DFT results

V6FeSi [Pm-3]; r2SCAN; volume 12.6 Å³ per atom
Mg3Pt5 [Cmmm], (221) surface; r2SCAN; work function 4.60 eV
KNaGdTaO5 [P4/nmm], (111) slab; r2SCAN; surface energy 0.73 J/m²
α-silicon nitride, point defect P_i; r2SCAN; binding energy of one added P atom -5.61 eV; volume that one added P atom takes up 7.1 Å³; change of the cell's net moment with one P atom added 1 μB
Mn5Ga2Al [I4/mmm]; r2SCAN; mean energy of a set of vacancies 1.34 eV
TbSeI [Pmmn]; rev-vdW-DF2; formation energy -1.70 eV per atom
Hf2AlSi [Amm2], (001) surface; r2SCAN; surface energy 2.17 J/m²
ordered Mg0.5Zn0.5SiP2 [I-4]; r2SCAN+rVV10; volume 19.7 Å³ per atom
ScHf4N5 [R-3m]; PBEsol; density 12.14 g/cm³; energy above competing phases 13 meV/atom; states at Fermi level 0.28 per eV per atom
Nb4WSi3 [I4/mcm], slab: large; r2SCAN (remark: −3.49 eV on another face); adsorption energy of O by r2SCAN -2.891 eV
Y8Rh5C12 [C2/m], (310) slab; r2SCAN; surface energy 1.68 J/m²
HfTiN2 [R-3m]; r2SCAN; shear modulus 178 GPa; Young's modulus 439 GPa
CuHg2InS4 [Pmn2_1]; r2SCAN; formation energy -0.43 eV per atom
La8Ti8Sb7AsO48 [P312]; HSE06; magnetic moment 0.00 μB per atom
YGaO3 [R-3]; r2SCAN; volume 11.9 Å³ per atom
Hf2CoAs [P21/m], (100) surface; r2SCAN; work function 4.22 eV
InVO4 (indium vanadate) [I4_1/amd]; an optimally tuned hybrid (PBE-based, with a spin-orbit correction); calculated excess of the least direct gap over the band gap, by the optimally tuned hybrid 0.00 eV
FeSn4 [P4/mmm]; r2SCAN; density 7.29 g/cm³; energy above competing phases 136 meV/atom; cohesive energy 3.41 eV/atom; states at Fermi level 0.35 per eV per atom
MgMnO3 [R-3], ion: Cu, by: interstitial, directions: 1; a learned potential (on structures that it relaxed and DFT didn't); migration barrier for interstitial Cu along the easiest path, by a learned potential 2.46 eV
high-temperature barium germanate; r2SCAN; formation energy -2.49 eV per atom
Ho2Rh3Ga [P-3m1]; r2SCAN, from the Fermi surface; mean plasma frequency 2.98 eV
Y5Si4 [P4_12_12]; r2SCAN; mean energy of a set of vacancies 1.19 eV
Na6Pb3P4S16 [R3m]; r2SCAN; magnetic moment 0.00 μB per atom
NaCuS2 [Pnnm]; DD-r2SCANH with spin-orbit coupling; excess of the least direct gap over the band gap by DD-r2SCANH 0.47 eV
Ba5Ir4VO18 [P1]; HSE06; calculated least direct gap 1.51 eV
Zr2VAl3 [R-3m]; PBEsol; mean energy of a set of vacancies 2.44 eV
MgSbO3 [R3]; HSE06; calculated least direct gap 3.11 eV; calculated band gap with spin-orbit coupling 3.00 eV
Ta2VSe6 [C2/m]; r2SCAN+rVV10; magnetic moment 0.00 μB per atom
Bi2Se2S [Pnma]; HSE06; calculated band gap 1.54 eV
Mn3Co4Si [R-3m], elements: metals; r2SCAN; energy of the cheapest swap of two unlike atoms 0.01 eV
KWSbO6 [Ima2]; G0W0 from r2SCAN; calculated band gap by G0W0 5.05 eV
In2O3 (indium oxide) [Pbcn]; HSE06 with spin-orbit coupling where it matters, at 300 K; density-of-states mass of the electrons in HSE06 0.20 mₑ